First-principles data

## monoclinic In2SiTe6 (space group #15)
HSE06 results
N_v*K* for holes (HSE06): 2.7
minimum effective mass of holes over all directions at the HSE06 level: 0.96 m_e
HSE06 hole effective mass along the heaviest direction: 3.27 m_e
minimum vertical separation between the two highest valence bands near the VBM (HSE06): 0.08 eV
assured hole complexity factor calculated with the HSE06 hybrid functional: 2.6
assured hole density-of-states effective mass (HSE06): 2.43 m_e

## monoclinic HgAu2SnSeS3 (space group #8)
HSE06 results
N_v*K* for holes (HSE06): 2.2
minimum effective mass of holes over all directions at the HSE06 level: 0.28 m_e
HSE06 hole effective mass along the heaviest direction: 6.10 m_e
minimum vertical separation between the two highest valence bands near the VBM (HSE06): 1.13 eV
assured hole complexity factor calculated with the HSE06 hybrid functional: 2.2
assured hole density-of-states effective mass (HSE06): 1.12 m_e

## TlTeS (space group P1)
HSE06 results
N_v*K* for holes (HSE06): 2.9
minimum effective mass of holes over all directions at the HSE06 level: 0.13 m_e
HSE06 hole effective mass along the heaviest direction: 1.82 m_e
minimum vertical separation between the two highest valence bands near the VBM (HSE06): 0.32 eV
assured hole complexity factor calculated with the HSE06 hybrid functional: 2.9
assured hole density-of-states effective mass (HSE06): 0.68 m_e

## tetragonal lead(IV) sulfide (space group #140)
HSE06 results
N_v*K* for holes (HSE06): 1.0
minimum effective mass of holes over all directions at the HSE06 level: 0.13 m_e
HSE06 hole effective mass along the heaviest direction: 0.20 m_e
minimum vertical separation between the two highest valence bands near the VBM (HSE06): 0.59 eV
assured hole complexity factor calculated with the HSE06 hybrid functional: 1.0
assured hole density-of-states effective mass (HSE06): 0.17 m_e

## Cu2Al2Te3Se (space group C2)
HSE06 results
N_v*K* for holes (HSE06): 1.0
minimum effective mass of holes over all directions at the HSE06 level: 0.36 m_e
HSE06 hole effective mass along the heaviest direction: 0.84 m_e
minimum vertical separation between the two highest valence bands near the VBM (HSE06): 0.06 eV
assured hole complexity factor calculated with the HSE06 hybrid functional: 1.0
assured hole density-of-states effective mass (HSE06): 0.53 m_e

## monoclinic Ba2Cu2HfSe5 (space group #12)
HSE06 results
N_v*K* for holes (HSE06): 0.9
minimum effective mass of holes over all directions at the HSE06 level: 0.41 m_e
HSE06 hole effective mass along the heaviest direction: 1.14 m_e
minimum vertical separation between the two highest valence bands near the VBM (HSE06): 0.12 eV
assured hole complexity factor calculated with the HSE06 hybrid functional: 0.9
assured hole density-of-states effective mass (HSE06): 0.55 m_e

## tetragonal Ga4SnSb2Te (space group #121)
HSE06 results
N_v*K* for holes (HSE06): 1.8
minimum effective mass of holes over all directions at the HSE06 level: 0.33 m_e
HSE06 hole effective mass along the heaviest direction: 0.33 m_e
minimum vertical separation between the two highest valence bands near the VBM (HSE06): 0.00 eV
assured hole complexity factor calculated with the HSE06 hybrid functional: 1.8
assured hole density-of-states effective mass (HSE06): 0.48 m_e

## cubic HgZn3S4 (space group #215)
HSE06 results
N_v*K* for holes (HSE06): 2.3
minimum effective mass of holes over all directions at the HSE06 level: 1.00 m_e
HSE06 hole effective mass along the heaviest direction: 1.00 m_e
minimum vertical separation between the two highest valence bands near the VBM (HSE06): 0.00 eV
assured hole complexity factor calculated with the HSE06 hybrid functional: 2.3
assured hole density-of-states effective mass (HSE06): 1.72 m_e

## triclinic Ho2CuGe4O12 (space group #2)
HSE06 results
remark: without spin-orbit coupling
N_v*K* for holes (HSE06): 1.3
minimum effective mass of holes over all directions at the HSE06 level: 1.49 m_e
HSE06 hole effective mass along the heaviest direction: 14.95 m_e
minimum vertical separation between the two highest valence bands near the VBM (HSE06): 0.46 eV
assured hole complexity factor calculated with the HSE06 hybrid functional: 1.0
assured hole density-of-states effective mass (HSE06): 1.99 m_e

## monoclinic Cu2ZnGeTe3Se (space group #8)
HSE06 results
N_v*K* for holes (HSE06): 1.0
minimum effective mass of holes over all directions at the HSE06 level: 0.20 m_e
HSE06 hole effective mass along the heaviest direction: 1.03 m_e
minimum vertical separation between the two highest valence bands near the VBM (HSE06): 0.06 eV
assured hole complexity factor calculated with the HSE06 hybrid functional: 1.0
assured hole density-of-states effective mass (HSE06): 0.36 m_e

## AgMg2InS4 (space group Cm)
HSE06 results
N_v*K* for holes (HSE06): 4.4
minimum effective mass of holes over all directions at the HSE06 level: 0.39 m_e
minimum vertical separation between the two highest valence bands near the VBM (HSE06): 0.32 eV
assured hole complexity factor calculated with the HSE06 hybrid functional: 3.4
assured hole density-of-states effective mass (HSE06): 2.16 m_e

## orthorhombic ZnAlAsS (space group #31)
HSE06 results
N_v*K* for holes (HSE06): 5.1
minimum effective mass of holes over all directions at the HSE06 level: 0.16 m_e
HSE06 hole effective mass along the heaviest direction: 37.75 m_e
minimum vertical separation between the two highest valence bands near the VBM (HSE06): 0.41 eV
assured hole complexity factor calculated with the HSE06 hybrid functional: 4.2
assured hole density-of-states effective mass (HSE06): 1.06 m_e

## Cu2CdSiTeSe3 (space group Cm)
HSE06 results
N_v*K* for holes (HSE06): 1.0
minimum effective mass of holes over all directions at the HSE06 level: 0.37 m_e
HSE06 hole effective mass along the heaviest direction: 1.18 m_e
minimum vertical separation between the two highest valence bands near the VBM (HSE06): 0.08 eV
assured hole complexity factor calculated with the HSE06 hybrid functional: 1.0
assured hole density-of-states effective mass (HSE06): 0.51 m_e

## Mg2Si (space group Fm-3m)
HSE06 results
N_v*K* for holes (HSE06): 6.5
minimum effective mass of holes over all directions at the HSE06 level: 0.41 m_e
HSE06 hole effective mass along the heaviest direction: 0.41 m_e
minimum vertical separation between the two highest valence bands near the VBM (HSE06): 0.00 eV
assured hole complexity factor calculated with the HSE06 hybrid functional: 6.5
assured hole density-of-states effective mass (HSE06): 1.43 m_e

## tetragonal AgZn2GaSe4 (space group #121)
HSE06 results
N_v*K* for holes (HSE06): 1.1
minimum effective mass of holes over all directions at the HSE06 level: 0.66 m_e
HSE06 hole effective mass along the heaviest direction: 0.80 m_e
minimum vertical separation between the two highest valence bands near the VBM (HSE06): 0.00 eV
assured hole complexity factor calculated with the HSE06 hybrid functional: 1.1
assured hole density-of-states effective mass (HSE06): 0.79 m_e

## triclinic Pb2Te5 (space group #1)
HSE06 results
N_v*K* for holes (HSE06): 1.7
minimum effective mass of holes over all directions at the HSE06 level: 0.27 m_e
HSE06 hole effective mass along the heaviest direction: 0.94 m_e
minimum vertical separation between the two highest valence bands near the VBM (HSE06): 0.32 eV
assured hole complexity factor calculated with the HSE06 hybrid functional: 1.4
assured hole density-of-states effective mass (HSE06): 0.52 m_e

## orthorhombic InSbSe (space group #62)
HSE06 results
N_v*K* for holes (HSE06): 2.0
minimum effective mass of holes over all directions at the HSE06 level: 0.42 m_e
HSE06 hole effective mass along the heaviest direction: 0.83 m_e
minimum vertical separation between the two highest valence bands near the VBM (HSE06): 0.07 eV
assured hole complexity factor calculated with the HSE06 hybrid functional: 2.0
assured hole density-of-states effective mass (HSE06): 0.86 m_e

## chalcopyrite magnesium silicon arsenide (space group #122)
HSE06 results
N_v*K* for holes (HSE06): 0.9
minimum effective mass of holes over all directions at the HSE06 level: 0.25 m_e
HSE06 hole effective mass along the heaviest direction: 0.53 m_e
minimum vertical separation between the two highest valence bands near the VBM (HSE06): 0.19 eV
assured hole complexity factor calculated with the HSE06 hybrid functional: 0.9
assured hole density-of-states effective mass (HSE06): 0.36 m_e

## luzonite Ga3AlAs4
HSE06 results
N_v*K* for holes (HSE06): 2.0
minimum effective mass of holes over all directions at the HSE06 level: 0.42 m_e
HSE06 hole effective mass along the heaviest direction: 0.42 m_e
minimum vertical separation between the two highest valence bands near the VBM (HSE06): 0.00 eV
assured hole complexity factor calculated with the HSE06 hybrid functional: 2.0
assured hole density-of-states effective mass (HSE06): 0.68 m_e

## Mg2GaSbN4 (space group Pmn21)
HSE06 results
N_v*K* for holes (HSE06): 2.9
minimum effective mass of holes over all directions at the HSE06 level: 0.84 m_e
HSE06 hole effective mass along the heaviest direction: 6.06 m_e
minimum vertical separation between the two highest valence bands near the VBM (HSE06): 0.01 eV
assured hole complexity factor calculated with the HSE06 hybrid functional: 2.7
assured hole density-of-states effective mass (HSE06): 2.94 m_e

## triclinic Cu2InGaSeS3 (space group #1)
HSE06 results
N_v*K* for holes (HSE06): 1.7
minimum effective mass of holes over all directions at the HSE06 level: 0.48 m_e
HSE06 hole effective mass along the heaviest direction: 1.56 m_e
minimum vertical separation between the two highest valence bands near the VBM (HSE06): 0.02 eV
assured hole complexity factor calculated with the HSE06 hybrid functional: 1.7
assured hole density-of-states effective mass (HSE06): 1.16 m_e

## cubic Cd8Te7S (space group #216)
HSE06 results
N_v*K* for holes (HSE06): 1.9
minimum effective mass of holes over all directions at the HSE06 level: 0.54 m_e
HSE06 hole effective mass along the heaviest direction: 0.54 m_e
minimum vertical separation between the two highest valence bands near the VBM (HSE06): 0.00 eV
assured hole complexity factor calculated with the HSE06 hybrid functional: 1.9
assured hole density-of-states effective mass (HSE06): 0.83 m_e

## In3AlSb4 (space group P-43m)
HSE06 results
N_v*K* for holes (HSE06): 1.9
minimum effective mass of holes over all directions at the HSE06 level: 0.36 m_e
HSE06 hole effective mass along the heaviest direction: 0.36 m_e
minimum vertical separation between the two highest valence bands near the VBM (HSE06): 0.00 eV
assured hole complexity factor calculated with the HSE06 hybrid functional: 1.9
assured hole density-of-states effective mass (HSE06): 0.55 m_e

## cubic gallium phosphide
HSE06 results
N_v*K* for holes (HSE06): 2.4
minimum effective mass of holes over all directions at the HSE06 level: 0.50 m_e
HSE06 hole effective mass along the heaviest direction: 0.50 m_e
minimum vertical separation between the two highest valence bands near the VBM (HSE06): 0.00 eV
assured hole complexity factor calculated with the HSE06 hybrid functional: 2.4
assured hole density-of-states effective mass (HSE06): 0.88 m_e

## tetragonal Ag2BeSnS4 (space group #121)
HSE06 results
N_v*K* for holes (HSE06): 2.5
minimum effective mass of holes over all directions at the HSE06 level: 0.72 m_e
HSE06 hole effective mass along the heaviest direction: 0.98 m_e
minimum vertical separation between the two highest valence bands near the VBM (HSE06): 0.01 eV
assured hole complexity factor calculated with the HSE06 hybrid functional: 2.5
assured hole density-of-states effective mass (HSE06): 1.59 m_e

## Ga4AsP3 (space group P-43m)
HSE06 results
N_v*K* for holes (HSE06): 2.1
minimum effective mass of holes over all directions at the HSE06 level: 0.45 m_e
HSE06 hole effective mass along the heaviest direction: 0.45 m_e
minimum vertical separation between the two highest valence bands near the VBM (HSE06): 0.00 eV
assured hole complexity factor calculated with the HSE06 hybrid functional: 2.1
assured hole density-of-states effective mass (HSE06): 0.74 m_e

## LaCuSe2 (space group P21/c)
HSE06 results
N_v*K* for holes (HSE06): 1.1
minimum effective mass of holes over all directions at the HSE06 level: 0.23 m_e
HSE06 hole effective mass along the heaviest direction: 0.86 m_e
minimum vertical separation between the two highest valence bands near the VBM (HSE06): 0.17 eV
assured hole complexity factor calculated with the HSE06 hybrid functional: 1.1
assured hole density-of-states effective mass (HSE06): 0.47 m_e

## CdGaSbTe (space group R3m)
HSE06 results
N_v*K* for holes (HSE06): 1.1
minimum effective mass of holes over all directions at the HSE06 level: 0.17 m_e
HSE06 hole effective mass along the heaviest direction: 0.98 m_e
minimum vertical separation between the two highest valence bands near the VBM (HSE06): 0.12 eV
assured hole complexity factor calculated with the HSE06 hybrid functional: 1.1
assured hole density-of-states effective mass (HSE06): 0.24 m_e

## monoclinic Cu2B2SeS3 (space group #5)
HSE06 results
N_v*K* for holes (HSE06): 1.4
minimum effective mass of holes over all directions at the HSE06 level: 0.32 m_e
HSE06 hole effective mass along the heaviest direction: 2.30 m_e
minimum vertical separation between the two highest valence bands near the VBM (HSE06): 0.26 eV
assured hole complexity factor calculated with the HSE06 hybrid functional: 1.4
assured hole density-of-states effective mass (HSE06): 0.74 m_e

## orthorhombic silver thioarsenate (space group #31)
HSE06 results
N_v*K* for holes (HSE06): 2.8
minimum effective mass of holes over all directions at the HSE06 level: 0.82 m_e
HSE06 hole effective mass along the heaviest direction: 4.29 m_e
minimum vertical separation between the two highest valence bands near the VBM (HSE06): 0.00 eV
assured hole complexity factor calculated with the HSE06 hybrid functional: 2.8
assured hole density-of-states effective mass (HSE06): 3.20 m_e

## orthorhombic CBTSe (space group #40)
HSE06 results
N_v*K* for holes (HSE06): 0.9
minimum effective mass of holes over all directions at the HSE06 level: 0.73 m_e
HSE06 hole effective mass along the heaviest direction: 1.67 m_e
minimum vertical separation between the two highest valence bands near the VBM (HSE06): 0.07 eV
assured hole complexity factor calculated with the HSE06 hybrid functional: 0.9
assured hole density-of-states effective mass (HSE06): 1.01 m_e

## rhombohedral thallium bismuth sulfide (space group #166)
HSE06 results
N_v*K* for holes (HSE06): 0.8
minimum effective mass of holes over all directions at the HSE06 level: 0.20 m_e
HSE06 hole effective mass along the heaviest direction: 0.30 m_e
minimum vertical separation between the two highest valence bands near the VBM (HSE06): 1.72 eV
assured hole complexity factor calculated with the HSE06 hybrid functional: 0.8
assured hole density-of-states effective mass (HSE06): 0.20 m_e